Calculated properties

[r2SCAN (our DFT code, mesh ang: 32, transmission mesh ang: 130)] a Σ5(310) grain boundary in Co, second form, with H in hole 1 and B in hole 3: specific resistance = 0.8952 fΩ m²
[PET-MAD (a learned potential)] oxygen on Nb(110), after 300 L of O2 at 600 K: adsorption energy of the last O atoms = -4.93 eV, mean O adsorption energy = -5.46 eV
[PET-MAD (a learned potential, grain ang: 15, relaxed ang: 10)] Σ9(221) grain boundary in Rh with substitutional Cl at both the loose and tight sites: segregation energy per defect = -1.60 eV, boundary energy = -1.22 J/m², excess volume = 1.65 Å
[PET-MAD (a learned potential)] Si migration along Si⁴⁺–O–Si⁴⁺ in a-SiO₂ (model G, crossing 42, ∠Si–O–Si = 152°): energy change in the hop = 0.374 eV, migration barrier = 0.991 eV
[r2SCAN (CP2K, relaxed)] oxygen migration along the Si⁰–Si³⁺–O pathway in model H of the interface between (110) silicon and SiO₂ (entry 52, Si–Si distance 2.31 Å, Si–O–Si angle 146°) with +1.0% applied strain: formation energy relative to the atom in crystalline Si = -1.26 eV, energy change in the hop = 5.18 eV
[OrbMol (a learned potential, on PBE0 structures)] CO leaving H2(H3C)Si-OCF: barrier = 0.612 eV, reaction energy = -2.195 eV
[r2SCAN (VASP, relaxed, force limit: 0.01)] C substituting for Ge in the amorphous Ti₀.₅₀(Si,Ge)0.50 contact film on Si₀.₅Ge₀.₅ (site 17 with 5 Ti, 1 Ge and 3 Si neighbors, wide sample 3): segregation energy from the bulk = -1.69 eV, shift of the electron barrier = -0.0176 eV, volume added by the dopant = -12.5 Å³
[PET-MAD (a learned potential)] (10-13) grain boundary in Ru with C in hole 1 and S for its roomy atom and C for its tight atom, in a 2-fold cell: segregation energy per defect = 0.136 eV, excess volume = 0.812 Å
[kinetic Monte Carlo on the mean of r2SCAN and BEEF-vdW] oxygen left on a one-atom-thick platinum overlayer on the (0001) face of ruthenium by an exposure of 300 L to O₂ at 600 K: oxygen coverage = 0.00 ML
[OrbMol (a learned potential, on PBE0 structures)] insertion Ge(OH)₂ + H₃Si–OH → H₃Si–Ge(OH)₂–OH: binding energy of the complex = 32.10 kJ/mol, insertion barrier = 109.21 kJ/mol, reaction energy = -2.89 kJ/mol
[BEEF-vdW (Quantum ESPRESSO)] oxygen on a monolayer of Ir on Ag(111): O adsorption energy at 1/4 ML = -3.13 eV, O adsorption energy from 1/4 to 1/2 ML = -1.90 eV, O adsorption energy from 1/2 to 1 ML = -1.37 eV, change in work function at 1/4 ML = -0.33 eV, upright O vibration at 1/4 ML = 270 cm⁻¹
[HSE06 (VASP, on relaxed structures)] Ge diffusion step along Si(+1)–O–C (substitutional C at the Si(+2) position) at crossing 10 (139° Si–O–Si angle) of the +4.2%-strained model A Si(110)–SiO₂ boundary: energy change in the hop = -1.21 eV, migration barrier = 1.81 eV
[r2SCAN (VASP, relaxed)] As_Si in the film at the a-Ti₀.₅₀Si₀.₅₀/Si interface (wide sample 3, site 6, coordination: 7 Ti, 2 Si): segregation energy from the bulk = -0.516 eV, shift of the electron barrier = 0.000547 eV, volume added by the dopant = 2.62 Å³
[PET-MAD (a learned potential)] C-doped Σ5(210) GB of Cu (2-fold cell) with the dopant at interstitial site 1 and the large-volume Cu site vacant: segregation energy per defect = -0.402 eV, boundary energy = 1.19 J/m², excess volume = 0.761 Å
[a tunnelling model on r2SCAN (VASP, unrelaxed)] As substituting for Ge in the amorphous Ti₀.₅₀(Si,Ge)0.50 contact film on Si₀.₅Ge₀.₅ (site 17 with 5 Ti, 1 Ge and 3 Si neighbors, wide sample 3): log10 of the contact resistivity in Ω cm² = -8.99
[r2SCAN (our DFT code, four layers)] O on Ni(111): O adsorption energy at 1/4 ML = -2.61 eV, O adsorption energy from 1/4 to 1/2 ML = -1.65 eV, change in work function at 1/4 ML = 0.90 eV, upright O vibration at 1/4 ML = 512 cm⁻¹
[PET-MAD (a learned potential)] O/Ru(0001) at +2% strain after exposure to 10 L of O₂ at 450 K: adsorption energy of the last O atoms = -2.79 eV, mean O adsorption energy = -3.38 eV
[PET-MAD (a learned potential)] O-doped Cu Σ27(115) grain boundary (interstitial sites 1 and 2 both occupied): segregation energy per defect = -0.838 eV, boundary energy = -0.842 J/m², excess volume = 1.39 Å
[PET-MAD (a learned potential, unrelaxed)] In for Si in plane 2 (site 4, with 2 Hf and 4 Si as neighbours) at a contact of amorphous Hf0.50Si0.50 on Si, sample 3: segregation energy from the bulk = -0.908 eV
[r2SCAN (our DFT code, unrelaxed)] boron dopant replacing silicon at site 1 of atomic plane 3 (coordinated by 4 Si) at the interface between silicon and amorphous Ti₀.₅₀Si₀.₅₀, sample 20: segregation energy from the bulk = -0.295 eV, shift of the electron barrier = 0.648 eV
[PET-MAD (a learned potential)] O₂ with 1/4 ML coadsorbed O on a single-layer Rh film on Ir(111): O2 dissociation barrier = 0.00 eV, O2 dissociative adsorption energy = -4.84 eV
[LDA (SIESTA, on a learned potential's structure, single-ζ)] Σ17(223) grain boundary in Cu with substitutional S at both the loose site and the tight site: specific resistance = 0.8286 fΩ m²
[LDA (Quantum ESPRESSO, on a learned potential's structure)] S-doped Mo Σ5(310) GB (interstitial site 1): segregation energy per defect = -2.55 eV
[BEEF-vdW (Quantum ESPRESSO)] O on Ir(111) under -4.8% strain: O adsorption energy at 1/4 ML = -1.36 eV, O adsorption energy from 1/4 to 1/2 ML = -0.832 eV, change in work function at 1/4 ML = 0.53 eV, upright O vibration at 1/4 ML = 512 cm⁻¹